- ZrTi₂Mn in P4/mmm, No. 123, (110) face, 6.4 Å thick film: DFT-HSE06 work function Φ 4.12 eV
- TaPt₂S₃Se₃ in Cm, No. 8, 2D form, 2L: HSE06+D3(BJ) DOS within ~0.2 eV of EF 0.324 states/eV per atom
- Ba2Pd6SiAs in R-3m, neutral Si-on-Pd antisite, 30-atom cell, from the pure elements: DFT-HSE06 (remark: doubtful: it includes the strain energy of another functional's geometry) formation energy 1.22 eV
- trirutile-type Li₂TiF₆, O at the F position (site 1 of 2), 8.33% O substitution: GW (G0W0 from r²SCAN) calculated maximum bandgap in the neighbourhood of the Fermi energy 4.675 eV, calculated E_LUMO − E_HOMO 4.675 eV
- GeSiC in I4₁md, No. 109, (100) face, 10.0 Å thick film: DFT-PBEsol work function Φ 4.67 eV
- SrCaIn2Al2TeSe7 in P1: PET-MAD-S 1.6+D3(BJ) (machine-learned potential) average volume per atom 28.1 Å3/atom
- orthorhombic ZnSnN₂ in Pna2₁, No. 33: AM05 calculated band-gap energy 0.39 eV
- rock-salt YSe in Fm-3m, Te substituting for Se, 1 in 27: DFT-r2SCAN lattice constant a 5.776 angstrom, average nearest-neighbor distance at the 6-coordinate dopant site 3.032 angstrom, change in average atomic volume 0.846 %